Simulation summary

- Ti3MoPt (Cmcm): TM density of states N(E) averaged over approximately EF ± 0.2 eV 0.744 states/eV per atom
- In4P2AsSb (Pm), neutral Sb-on-In antisite (site 7 of 8), 32-atom cell: HSE06 hybrid DFT theoretical HOMO-LUMO energy gap ΔEHL 0.000 eV, cell spin magnetic moment 0.001 μ_B, maximum local spin moment 0.001 μ_B
- Ag2Rb4PAs (Amm2): MACE-MPA-0 (machine-learned potential) heat of formation -0.33 eV per atom
- La4Cu3S4O4 (Fmm2), neutral O vacancy (site 2 of 2), 30-atom cell: SOGGA density of states N(E) averaged over approximately EF ± 0.4 eV 0.012 states/eV per atom
- PdTi2N (R-3m), neutral Pd vacancy defect (VPd), 28-atom cell, from the pure elements: r2SCAN+SOC (remark: doubtful: it includes the strain energy of another functional's geometry) E_form 2.79 eV
- Sc5ZrP6 (C2/m), (010) surface, 5.6 Å film: r2SCAN meta-GGA density of states N(E) averaged over approximately EF ± 0.2 eV 0.460 states/eV per atom
- stannite CdCu2SiTe4 (I-42m), Sc replacing Cd (ScCd), 1 in 4: HSEsol theoretical width of the largest electronic gap close to EF 0.470 eV, theoretical HOMO-LUMO energy gap ΔEHL 0.181 eV, cell spin magnetic moment 1 μ_B, maximum local spin moment 0.590 μ_B
- Al5Nb3 (P4/mmm), Ge replacing Al (GeAl) (next to 6 Al and 6 Nb), 1 in 20: WC density of states N(E) averaged over approximately EF ± 0.4 eV 0.470 states/eV per atom
- (101)-oriented YTOS surface (I4/mmm), 3.7 Å film: DFT (PBEsol) conduction band minimum below the vacuum level 4.13 eV
- Cu3P2O8 (R3), neutral P vacancy defect (VP) (site 1 of 2), 26-atom cell: PBE0 (remark: not the ground state) theoretical HOMO-LUMO energy gap ΔEHL 2.664 eV, cell spin magnetic moment 5 μ_B, maximum local spin moment 0.785 μ_B
- (010)-oriented Si2GeSn surface (Fmm2), 14.5 Å film, hydrogen-capped: r2SCAN meta-GGA conduction band minimum below the vacuum level 3.81 eV
- Mo3NbC4 (Fmm2): HISS theoretical band gap Eg 0.00 eV
- Zn3NbTi2 (P4/mmm): DFT (PBEsol) density of states N(E) averaged over approximately EF ± 0.2 eV 0.938 states/eV per atom, G_Hill 53.04 GPa, E_VRH 140.7 GPa, single-crystal elastic constant C11 164.6 GPa, single-crystal elastic constant C12 124.8 GPa, single-crystal elastic constant C13 115.8 GPa
- Ca2MgAg3 (P-3m1), Ta substituting for Ca (site 2 of 3), 1 in 12: r2SCAN+SOC density of states N(E) averaged over approximately EF ± 0.4 eV 0.520 states/eV per atom
- (110)-oriented Ga2ZrHf surface (I4_1md), 8.1 Å film: DFT-LDA density of states N(E) averaged over approximately EF ± 0.2 eV 0.896 states/eV per atom
- W5Mo (P4/mmm), (110) surface, 4.5 Å film: HSE06 hybrid DFT (remark: doubtful) density of states N(E) averaged over approximately EF ± 0.2 eV 0.604 states/eV per atom